Within MS0, the Mg<sub>Bi</sub> defect in monoclinic Na<sub>2</sub>YBiTe<sub>4</sub> (P2/m) (substituted fraction x = 1/4) (remark: doubtful: it includes the strain energy of another functional's geometry) is found to have a substitution energy of -0.5 eV.
The V<sub>Na</sub><sup>0</sup> defect (site 3 of 4) in monoclinic Na<sub>5</sub>InS<sub>4</sub> (P2<sub>1</sub>/m) (40-atom supercell) was studied in DFT-r2SCAN (remark: doubtful: the moment doesn't fit the electron count, so bands are partly filled on this k-mesh), where its total magnetic moment per cell equals 0.747 μB and its maximum atom-resolved spin moment equals 0.066 μB.
Within PET-OMat-S (machine-learned potential), monoclinic In<sub>3</sub>NAsSb (Cm) is found to have a frequency of the lowest Γ-point optical mode (negative values denote imaginary frequencies) of 41.63 cm-1.
The (100) surface of Nb2MoGa2 (P4/mbm) (13.5 Å film) was studied in r2SCAN+SOC (remark: doubtful: it includes the strain energy of another functional's geometry), where its surface energy γ equals 2.6 J/m².